Computed values

| compound | symmetry | case | theory | remark | result |
|---|---|---|---|---|---|
| Mo | Im-3m | randomly placed Pt atoms on Mo sites, 3.0 per 100 lattice sites, atoms at rest, averaged over directions | r²SCAN + Kubo-Greenwood on PBEsol geometries | - | ρ$_{res}$ 19.3 μΩ·cm; concentration-normalised residual resistivity of the defects 6.4 μΩ cm per % of sites |
| bond scission in Mo(HBr)(NH)Br* to give Mo(NH)Br* and HBr* on a β-Mo$_{2}$N(001) slab terminated by Mo and N atoms | - | - | RPBE//rev-vdW-DF2 | this method puts whole depositions too far uphill; the program warned about an electronic state | surface reaction energy ΔE, each adsorbate in its own cell -0.07 eV |
| Ti$_{2}$CN | I4$_{1}$/amd, no. 141 | one extra Pd atom, ordered alloy, kick-out configuration on the N site | r2SCAN | - | q$_{Bader}$(Pd) -0.75 e; Pd magnetic moment 0 μ_B; relaxation volume 20.8 Å³; shortest Pd-C interatomic distance 2.07 Å; shortest Pd-Ti interatomic distance 2.35 Å |
| zinc-blende GaAs | F-43m | Ir on Ga's site, net spin 0 μB at charge +2 and 1 μB at charge +1 | HISS | such barriers missed their lab check, and real ones can be far lower | classical hole-capture energy barrier from the crossing of the configuration-coordinate curves, initial charge +1 0.00 eV; activation barrier for capture of a hole at charge +1, Marcus model 0.00 eV |
| c-In$_{2}$O$_{3}$ | - | B on the In site (BIn), In site with C2 symmetry, charge state +2, B relaxed off-site | r2SCAN | - | shortest B–O distance among the neighbors of B and of its initial site 1.46 Å; k$_{stretch}$(B–O) for the O closest to B among those adjacent to it or to its initial site 12.3 eV/Å²; 2nd shortest B–O distance, counting neighbors of B and of its unrelaxed position 1.50 Å; B–O bond-stretching force constant k (2nd closest O among the neighbours of B and of its original site) 10.0 eV/Å²; d(B–O) for the 3rd closest O neighboring B or its starting site 1.51 Å; k$_{stretch}$(B–O) for the 3rd closest O to B among those adjacent to it or to its initial site 5.7 eV/Å² |
| a shorted capacitor of polar (Pca21) ZrO2 (001) between W(110) electrodes | - | 8 cation planes thick, bcc W strained to fit the film, abrupt single-domain model, polarization counted from cubic fluorite, with 1/2 H added for each outermost cation at its top interface, polarized toward the top interface | RPBE on r²SCAN+rVV10 geometries | not checked against measurements | electron barrier shift ΔΦ$_{e}$ at the upper interface (nonstoichiometric minus stoichiometric) -0.18 eV |
| β-Si3N4(0001) with 6.0 NH2 and 6.0 NH per nm² | - | reaction N-H* + InEt3 → N-InEt2* + C2H6 (first ligand exchange), 1.50 nm² cell | r²SCAN+rVV10 | charges from the smooth valence density | Bader atomic charge on the reacting H centre at the saddle point 0.36 e; Bader atomic charge on the reacting In centre at the saddle point 1.29 e; Bader atomic charge on the reacting C centre at the saddle point -0.35 e |
| Si(100)-(2×1), with one Br on each dimer atom, after replacing 5.1 Br per nm² by F | - | removal of one surface atom as SiF(g), 1.18 nm² cell | HSE06//r²SCAN+rVV10 | not checked against measurements; an upper bound | E$_{removal}$ (easiest site found, any ligands from the surface) 5.95 eV |